Relaxed structures from a DFT study of an uncharged 180° domain wall in an SnS-type monolayer of GeS; at -2% strain along the armchair axis with the other axis held

They can include metastable forms, forms that only their symmetry keeps from distorting, and reference structures, such as a clean host or a free molecule. Many lattices were held, and may come from another functional.

A free-standing sheet (12 Ge and 12 S atoms), relaxed in r2SCAN+rVV10:
24
Lattice="4.504 0 0 0 21.2092 0 0 0 17" pbc="T T F"
Ge 3.029 1.838 7.24
Ge 3.195 5.302 7.235
Ge 3.029 8.766 7.24
Ge 1.884 12.443 7.24
Ge 1.719 15.907 7.235
Ge 1.884 19.371 7.24
S 0.205 0 7.324
S 0.205 10.605 7.324
S 0.271 3.534 7.525
S 0.271 7.07 7.525
S 0.138 14.139 7.525
S 0.138 17.675 7.525
S 2.469 1.704 9.535
S 2.555 5.302 9.548
S 2.469 8.9 9.535
S 2.444 12.309 9.535
S 2.359 15.907 9.548
S 2.444 19.505 9.535
Ge 0.205 0 9.628
Ge 0.205 10.605 9.628
Ge 0.952 3.535 9.833
Ge 0.952 7.07 9.833
Ge 3.961 14.139 9.833
Ge 3.961 17.674 9.833

A free-standing sheet (12 Ge and 12 S atoms), relaxed in r2SCAN+rVV10:
24
Lattice="4.504 0 0 0 21.2092 0 0 0 17" pbc="T T F"
Ge 2.778 1.767 7.193
Ge 2.778 5.302 7.193
Ge 2.778 8.837 7.193
Ge 2.778 12.372 7.193
Ge 2.778 15.907 7.193
Ge 2.778 19.442 7.193
S 4.387 0 7.49
S 4.387 3.535 7.49
S 4.387 7.07 7.49
S 4.387 10.605 7.49
S 4.387 14.139 7.49
S 4.387 17.674 7.49
S 2.135 1.767 9.51
S 2.135 5.302 9.51
S 2.135 8.837 9.51
S 2.135 12.372 9.51
S 2.135 15.907 9.51
S 2.135 19.442 9.51
Ge 0.526 0 9.807
Ge 0.526 3.535 9.807
Ge 0.526 7.07 9.807
Ge 0.526 10.605 9.807
Ge 0.526 14.139 9.807
Ge 0.526 17.674 9.807

A free-standing sheet (12 Ge and 12 S atoms), relaxed in r2SCAN+rVV10:
24
Lattice="4.504 0 0 0 21.2092 0 0 0 17" pbc="T T F"
Ge 3.217 1.86 7.036
Ge 1.696 12.465 7.036
Ge 3.272 5.349 7.169
Ge 1.641 15.954 7.169
Ge 3.183 8.868 7.271
Ge 1.731 19.473 7.271
S 0.401 3.579 7.393
S 0.009 14.183 7.393
S 0.349 7.102 7.522
S 0.06 17.707 7.522
S 0.358 10.551 7.693
S 0.052 21.156 7.693
S 2.61 1.821 9.307
S 2.304 12.425 9.307
S 2.601 5.27 9.478
S 2.312 15.874 9.478
S 2.653 8.793 9.607
S 2.261 19.398 9.607
Ge 0.931 3.504 9.729
Ge 3.983 14.108 9.729
Ge 1.02 7.023 9.831
Ge 3.894 17.628 9.831
Ge 0.965 10.512 9.964
Ge 3.948 21.116 9.964

A free-standing sheet (20 Ge and 20 S atoms), relaxed in r2SCAN+rVV10:
40
Lattice="4.504 0 0 0 35.3486 0 0 0 17" pbc="T T F"
Ge 3.039 1.857 7.217
Ge 3.21 5.35 7.22
Ge 3.214 8.837 7.227
Ge 3.21 12.325 7.22
Ge 3.039 15.817 7.217
Ge 1.874 19.531 7.217
Ge 1.703 23.024 7.22
Ge 1.699 26.511 7.227
Ge 1.703 29.999 7.22
Ge 1.874 33.492 7.217
S 0.205 0 7.294
S 0.205 17.674 7.294
S 0.278 3.563 7.506
S 0.326 7.089 7.523
S 0.326 10.585 7.523
S 0.278 14.111 7.506
S 0.131 21.237 7.506
S 0.084 24.764 7.523
S 0.084 28.259 7.523
S 0.131 31.786 7.506
S 2.475 1.715 9.509
S 2.57 5.326 9.536
S 2.574 8.837 9.548
S 2.57 12.348 9.536
S 2.475 15.96 9.509
S 2.439 19.389 9.509
S 2.344 23.001 9.536
S 2.34 26.511 9.548
S 2.344 30.022 9.536
S 2.439 33.634 9.509
Ge 0.205 0 9.597
Ge 0.205 17.674 9.597
Ge 0.964 3.553 9.811
Ge 0.962 7.082 9.844
Ge 0.962 10.593 9.844
Ge 0.964 14.121 9.811
Ge 3.95 21.228 9.811
Ge 3.952 24.756 9.844
Ge 3.952 28.267 9.844
Ge 3.95 31.795 9.811

A free-standing sheet (20 Ge and 20 S atoms), relaxed in r2SCAN+rVV10:
40
Lattice="4.504 0 0 0 35.3486 0 0 0 17" pbc="T T F"
Ge 2.778 1.767 7.193
Ge 2.778 5.302 7.193
Ge 2.778 8.837 7.193
Ge 2.778 12.372 7.193
Ge 2.778 15.907 7.193
Ge 2.778 19.442 7.193
Ge 2.778 22.977 7.193
Ge 2.778 26.511 7.193
Ge 2.778 30.046 7.193
Ge 2.778 33.581 7.193
S 4.387 0 7.49
S 4.387 3.535 7.49
S 4.387 7.07 7.49
S 4.387 10.605 7.49
S 4.387 14.139 7.49
S 4.387 17.674 7.49
S 4.387 21.209 7.49
S 4.387 24.744 7.49
S 4.387 28.279 7.49
S 4.387 31.814 7.49
S 2.135 1.767 9.51
S 2.135 5.302 9.51
S 2.135 8.837 9.51
S 2.135 12.372 9.51
S 2.135 15.907 9.51
S 2.135 19.442 9.51
S 2.135 22.977 9.51
S 2.135 26.511 9.51
S 2.135 30.046 9.51
S 2.135 33.581 9.51
Ge 0.526 0 9.807
Ge 0.526 3.535 9.807
Ge 0.526 7.07 9.807
Ge 0.526 10.605 9.807
Ge 0.526 14.139 9.807
Ge 0.526 17.674 9.807
Ge 0.526 21.209 9.807
Ge 0.526 24.744 9.807
Ge 0.526 28.279 9.807
Ge 0.526 31.814 9.807

A free-standing sheet (20 Ge and 20 S atoms), relaxed in r2SCAN+rVV10:
40
Lattice="4.504 0 0 0 35.3486 0 0 0 17" pbc="T T F"
Ge 3.215 1.862 7.044
Ge 1.698 19.536 7.044
Ge 3.279 5.359 7.137
Ge 1.634 23.033 7.137
Ge 3.276 8.862 7.182
Ge 3.279 12.369 7.223
Ge 1.637 26.537 7.182
Ge 1.634 30.043 7.223
Ge 3.194 15.905 7.283
Ge 1.719 33.579 7.283
S 0.404 3.586 7.382
S 0.005 21.26 7.382
S 0.386 7.106 7.459
S 0.387 10.61 7.499
S 0.023 24.78 7.459
S 0.023 28.284 7.499
S 0.357 14.135 7.553
S 0.052 31.809 7.553
S 0.363 17.607 7.684
S 0.046 35.281 7.684
S 2.615 1.835 9.316
S 2.298 19.509 9.316
S 2.609 5.307 9.447
S 2.304 22.981 9.447
S 2.639 8.832 9.501
S 2.638 12.336 9.541
S 2.275 26.506 9.501
S 2.275 30.01 9.541
S 2.656 15.856 9.618
S 2.257 33.53 9.618
Ge 0.942 3.537 9.717
Ge 3.971 21.211 9.717
Ge 1.027 7.073 9.777
Ge 1.024 10.579 9.818
Ge 3.886 24.747 9.777
Ge 3.889 28.254 9.818
Ge 1.027 14.083 9.863
Ge 3.886 31.757 9.863
Ge 0.963 17.58 9.956
Ge 3.95 35.254 9.956

A free-standing sheet (12 Ge and 12 S atoms), relaxed in PBEsol:
24
Lattice="3.9508 0 0 0 22.4169 0 0 0 17" pbc="T T F"
S 0.18 0 7.312
Ge 2.274 1.872 7.332
S 0.2 3.732 7.324
Ge 2.382 5.604 7.32
S 0.2 7.476 7.324
Ge 2.274 9.337 7.332
S 0.18 11.208 7.312
Ge 2.036 13.08 7.332
S 0.159 14.941 7.324
Ge 1.928 16.813 7.32
S 0.159 18.685 7.324
Ge 2.036 20.545 7.332
Ge 0.18 0 9.663
S 2.165 1.863 9.683
Ge 0.378 3.739 9.677
S 2.18 5.604 9.673
Ge 0.378 7.469 9.677
S 2.165 9.345 9.683
Ge 0.18 11.208 9.663
S 2.145 13.072 9.683
Ge 3.932 14.948 9.677
S 2.13 16.813 9.673
Ge 3.932 18.678 9.677
S 2.145 20.554 9.683

A free-standing sheet (12 Ge and 12 S atoms), relaxed in PBEsol:
24
Lattice="3.9508 0 0 0 22.4169 0 0 0 17" pbc="T T F"
S 0.032 0 7.346
Ge 2.303 1.868 7.296
S 0.032 3.736 7.346
Ge 2.303 5.604 7.296
S 0.032 7.472 7.346
Ge 2.303 9.34 7.296
S 0.032 11.208 7.346
Ge 2.303 13.077 7.296
S 0.032 14.945 7.346
Ge 2.303 16.813 7.296
S 0.032 18.681 7.346
Ge 2.303 20.549 7.296
Ge 0.327 0 9.704
S 2.007 1.868 9.654
Ge 0.327 3.736 9.704
S 2.007 5.604 9.654
Ge 0.327 7.472 9.704
S 2.007 9.34 9.654
Ge 0.327 11.208 9.704
S 2.007 13.077 9.654
Ge 0.327 14.945 9.704
S 2.007 16.813 9.654
Ge 0.327 18.681 9.704
S 2.007 20.549 9.654

A free-standing sheet (12 Ge and 12 S atoms), relaxed in PBEsol:
24
Lattice="3.9508 0 0 0 22.4169 0 0 0 17" pbc="T T F"
S 0.172 0.002 7.314
Ge 2.223 1.872 7.335
S 0.194 3.731 7.32
Ge 2.377 5.608 7.32
S 0.204 7.475 7.327
Ge 2.318 9.338 7.328
S 0.187 11.211 7.314
Ge 2.087 13.08 7.335
S 0.165 14.939 7.32
Ge 1.933 16.816 7.32
S 0.155 18.683 7.327
Ge 1.992 20.547 7.328
S 2.162 1.866 9.686
Ge 0.343 3.738 9.672
S 2.18 5.602 9.673
Ge 0.402 7.469 9.68
S 2.17 9.346 9.68
Ge 0.248 11.205 9.665
S 2.148 13.074 9.686
Ge 0.016 14.947 9.672
S 2.13 16.81 9.673
Ge 3.908 18.677 9.68
S 2.14 20.554 9.68
Ge 0.111 22.413 9.665

A free-standing sheet (20 Ge and 20 S atoms), relaxed in PBEsol:
40
Lattice="3.9508 0 0 0 37.3616 0 0 0 17" pbc="T T F"
S 0.18 0 7.312
Ge 2.309 1.877 7.331
S 0.21 3.733 7.331
Ge 2.468 5.613 7.305
S 0.233 7.473 7.341
Ge 2.496 9.34 7.299
S 0.233 11.207 7.341
Ge 2.468 13.068 7.305
S 0.21 14.948 7.331
Ge 2.309 16.804 7.331
S 0.18 18.681 7.312
Ge 2.001 20.558 7.331
S 0.149 22.414 7.331
Ge 1.842 24.293 7.305
S 0.126 26.154 7.341
Ge 1.814 28.021 7.299
S 0.126 29.888 7.341
Ge 1.842 31.749 7.305
S 0.149 33.629 7.331
Ge 2.001 35.485 7.331
Ge 0.18 0 9.662
S 2.17 1.864 9.682
Ge 0.436 3.747 9.685
S 2.2 5.604 9.662
Ge 0.515 7.477 9.699
S 2.211 9.34 9.657
Ge 0.515 11.204 9.699
S 2.2 13.076 9.662
Ge 0.436 14.934 9.685
S 2.17 16.817 9.682
Ge 0.18 18.681 9.662
S 2.14 20.545 9.682
Ge 3.874 22.428 9.685
S 2.11 24.285 9.662
Ge 3.795 26.157 9.699
S 2.099 28.021 9.657
Ge 3.795 29.885 9.699
S 2.11 31.757 9.662
Ge 3.874 33.615 9.685
S 2.14 35.498 9.682

A free-standing sheet (20 Ge and 20 S atoms), relaxed in PBEsol:
40
Lattice="3.9508 0 0 0 37.3616 0 0 0 17" pbc="T T F"
S 0.032 0 7.346
Ge 2.303 1.868 7.296
S 0.032 3.736 7.346
Ge 2.303 5.604 7.296
S 0.032 7.472 7.346
Ge 2.303 9.34 7.296
S 0.032 11.208 7.346
Ge 2.303 13.077 7.296
S 0.032 14.945 7.346
Ge 2.303 16.813 7.296
S 0.032 18.681 7.346
Ge 2.303 20.549 7.296
S 0.032 22.417 7.346
Ge 2.303 24.285 7.296
S 0.032 26.153 7.346
Ge 2.303 28.021 7.296
S 0.032 29.889 7.346
Ge 2.303 31.757 7.296
S 0.032 33.625 7.346
Ge 2.303 35.493 7.296
Ge 0.327 0 9.704
S 2.007 1.868 9.654
Ge 0.327 3.736 9.704
S 2.007 5.604 9.654
Ge 0.327 7.472 9.704
S 2.007 9.34 9.654
Ge 0.327 11.208 9.704
S 2.007 13.077 9.654
Ge 0.327 14.945 9.704
S 2.007 16.813 9.654
Ge 0.327 18.681 9.704
S 2.007 20.549 9.654
Ge 0.327 22.417 9.704
S 2.007 24.285 9.654
Ge 0.327 26.153 9.704
S 2.007 28.021 9.654
Ge 0.327 29.889 9.704
S 2.007 31.757 9.654
Ge 0.327 33.625 9.704
S 2.007 35.493 9.654

A free-standing sheet (20 Ge and 20 S atoms), relaxed in PBEsol:
40
Lattice="3.9508 0 0 0 37.3616 0 0 0 17" pbc="T T F"
S 0.17 0.001 7.314
Ge 2.243 1.876 7.337
S 0.202 3.732 7.325
Ge 2.447 5.615 7.31
S 0.231 7.474 7.34
Ge 2.495 9.343 7.299
S 0.235 11.208 7.342
Ge 2.483 13.071 7.302
S 0.218 14.946 7.336
Ge 2.364 16.804 7.322
S 0.189 18.682 7.314
Ge 2.067 20.557 7.337
S 0.157 22.412 7.325
Ge 1.863 24.296 7.31
S 0.129 26.154 7.34
Ge 1.815 28.024 7.299
S 0.124 29.889 7.342
Ge 1.827 31.752 7.302
S 0.141 33.627 7.336
Ge 1.946 35.485 7.322
S 2.165 1.867 9.686
Ge 0.389 3.745 9.678
S 2.194 5.603 9.664
Ge 0.507 7.478 9.698
S 2.211 9.341 9.658
Ge 0.52 11.206 9.701
S 2.206 13.075 9.66
Ge 0.471 14.934 9.69
S 2.178 16.817 9.675
Ge 0.267 18.673 9.663
S 2.145 20.547 9.686
Ge 3.921 22.426 9.678
S 2.116 24.283 9.664
Ge 3.803 26.159 9.698
S 2.099 28.022 9.658
Ge 3.79 29.887 9.701
S 2.104 31.756 9.66
Ge 3.839 33.614 9.69
S 2.132 35.498 9.675
Ge 0.092 37.353 9.663

A free-standing sheet (12 Ge and 12 S atoms), relaxed in LDA:
24
Lattice="3.8853 0 0 0 22.2894 0 0 0 17" pbc="T T F"
S 0.042 0 7.347
Ge 2.254 1.857 7.303
S 0.042 3.715 7.347
Ge 2.254 5.572 7.303
S 0.042 7.43 7.347
Ge 2.254 9.287 7.303
S 0.042 11.145 7.347
Ge 2.254 13.002 7.303
S 0.042 14.86 7.347
Ge 2.254 16.717 7.303
S 0.042 18.575 7.347
Ge 2.254 20.432 7.303
Ge 0.311 0 9.697
S 1.985 1.857 9.653
Ge 0.311 3.715 9.697
S 1.985 5.572 9.653
Ge 0.311 7.43 9.697
S 1.985 9.287 9.653
Ge 0.311 11.145 9.697
S 1.985 13.002 9.653
Ge 0.311 14.86 9.697
S 1.985 16.717 9.653
Ge 0.311 18.575 9.697
S 1.985 20.432 9.653

A free-standing sheet (12 Ge and 12 S atoms), relaxed in LDA:
24
Lattice="3.8853 0 0 0 22.2894 0 0 0 17" pbc="T T F"
S 0.173 0.001 7.321
Ge 2.155 1.858 7.335
S 0.185 3.713 7.323
Ge 2.243 5.573 7.33
S 0.19 7.431 7.325
Ge 2.209 9.287 7.333
S 0.18 11.146 7.321
Ge 2.084 13.003 7.335
S 0.168 14.858 7.323
Ge 1.995 16.718 7.33
S 0.163 18.575 7.325
Ge 2.029 20.431 7.333
Ge 0.141 -0.001 9.665
S 2.123 1.856 9.679
Ge 0.267 3.716 9.667
S 2.132 5.572 9.675
Ge 0.3 7.429 9.67
S 2.127 9.289 9.677
Ge 0.212 11.144 9.665
S 2.116 13.001 9.679
Ge 0.087 14.86 9.667
S 2.106 16.716 9.675
Ge 0.053 18.574 9.67
S 2.111 20.434 9.677

A free-standing sheet (20 Ge and 20 S atoms), relaxed in LDA:
40
Lattice="3.8853 0 0 0 37.149 0 0 0 17" pbc="T T F"
S 0.177 0 7.321
Ge 2.244 1.864 7.332
S 0.203 3.712 7.332
Ge 2.391 5.579 7.312
S 0.224 7.43 7.341
Ge 2.422 9.287 7.307
S 0.224 11.145 7.341
Ge 2.391 12.995 7.312
S 0.203 14.863 7.332
Ge 2.244 16.711 7.332
S 0.177 18.575 7.321
Ge 1.994 20.438 7.332
S 0.15 22.286 7.332
Ge 1.847 24.154 7.312
S 0.13 26.005 7.341
Ge 1.816 27.862 7.307
S 0.13 29.719 7.341
Ge 1.847 31.57 7.312
S 0.15 33.437 7.332
Ge 1.994 35.285 7.332
Ge 0.177 0 9.664
S 2.133 1.854 9.676
Ge 0.393 3.723 9.679
S 2.159 5.572 9.661
Ge 0.473 7.433 9.691
S 2.169 9.287 9.658
Ge 0.473 11.141 9.691
S 2.159 13.003 9.661
Ge 0.393 14.851 9.679
S 2.133 16.72 9.676
Ge 0.177 18.575 9.664
S 2.106 20.429 9.676
Ge 3.845 22.298 9.679
S 2.08 24.146 9.661
Ge 3.765 26.008 9.691
S 2.07 27.862 9.658
Ge 3.765 29.716 9.691
S 2.08 31.577 9.661
Ge 3.845 33.426 9.679
S 2.106 35.295 9.676

A free-standing sheet (20 Ge and 20 S atoms), relaxed in LDA:
40
Lattice="3.8853 0 0 0 37.149 0 0 0 17" pbc="T T F"
S 0.042 0 7.347
Ge 2.254 1.857 7.303
S 0.042 3.715 7.347
Ge 2.254 5.572 7.303
S 0.042 7.43 7.347
Ge 2.254 9.287 7.303
S 0.042 11.145 7.347
Ge 2.254 13.002 7.303
S 0.042 14.86 7.347
Ge 2.254 16.717 7.303
S 0.042 18.575 7.347
Ge 2.254 20.432 7.303
S 0.042 22.289 7.347
Ge 2.254 24.147 7.303
S 0.042 26.004 7.347
Ge 2.254 27.862 7.303
S 0.042 29.719 7.347
Ge 2.254 31.577 7.303
S 0.042 33.434 7.347
Ge 2.254 35.292 7.303
Ge 0.311 0 9.697
S 1.985 1.857 9.653
Ge 0.311 3.715 9.697
S 1.985 5.572 9.653
Ge 0.311 7.43 9.697
S 1.985 9.287 9.653
Ge 0.311 11.145 9.697
S 1.985 13.002 9.653
Ge 0.311 14.86 9.697
S 1.985 16.717 9.653
Ge 0.311 18.575 9.697
S 1.985 20.432 9.653
Ge 0.311 22.289 9.697
S 1.985 24.147 9.653
Ge 0.311 26.004 9.697
S 1.985 27.862 9.653
Ge 0.311 29.719 9.697
S 1.985 31.577 9.653
Ge 0.311 33.434 9.697
S 1.985 35.292 9.653

A free-standing sheet (20 Ge and 20 S atoms), relaxed in LDA:
40
Lattice="3.8853 0 0 0 37.149 0 0 0 17" pbc="T T F"
S 0.169 0.002 7.322
Ge 2.188 1.863 7.335
S 0.196 3.711 7.328
Ge 2.368 5.581 7.317
S 0.221 7.43 7.341
Ge 2.421 9.289 7.308
S 0.226 11.145 7.342
Ge 2.406 12.998 7.31
S 0.211 14.862 7.336
Ge 2.293 16.711 7.326
S 0.184 18.576 7.322
Ge 2.051 20.437 7.335
S 0.157 22.285 7.328
Ge 1.87 24.155 7.317
S 0.132 26.004 7.341
Ge 1.818 27.864 7.308
S 0.128 29.719 7.342
Ge 1.832 31.572 7.31
S 0.143 33.436 7.336
Ge 1.946 35.285 7.326
S 2.127 1.856 9.678
Ge 0.35 3.721 9.674
S 2.153 5.57 9.664
Ge 0.464 7.434 9.69
S 2.168 9.287 9.658
Ge 0.478 11.143 9.692
S 2.163 13.002 9.659
Ge 0.426 14.851 9.683
S 2.139 16.721 9.672
Ge 0.245 18.569 9.665
S 2.112 20.43 9.678
Ge 0.003 22.296 9.674
S 2.085 24.145 9.664
Ge 3.775 26.009 9.69
S 2.07 27.862 9.658
Ge 3.761 29.717 9.692
S 2.075 31.577 9.659
Ge 3.813 33.426 9.683
S 2.1 35.296 9.672
Ge 0.108 37.144 9.665
